compound  space group  method  remark  result
K2BaBr4  No. 122  r2SCAN+rVV10, for one domain at 0 K  -  absolute value of the piezoelectric charge constant d_33 along the c axis 0.0 pC/N
LaBi2S4Br  No. 12  r2SCAN+rVV10  without LO-TO splitting  ω_max(Γ) 297 cm-1
Pb2MgO5  No. 63  HSE06  -  computed E_g^dir 1.88 eV; ρ 7.50 g/cm^3; decomposition energy (negative if stable) 36 meV per atom
Sc3AsO6  No. 199  r2SCAN+D4  -  static dielectric constant 18.2
YGe3  No. 63  r2SCAN+rVV10  -  V/N 20.4 Å3/atom
CaMg3Te4  No. 166  r2SCAN+rVV10  -  formation energy per atom -1.22 eV/atom
La2Zn  I4/mcm  r2SCAN  -  net magnetization 0.00 μB per atom
SiAsH  No. 36  r2SCAN+rVV10, averaged at 300 K  -  direction-averaged hole mass 1.40 m_0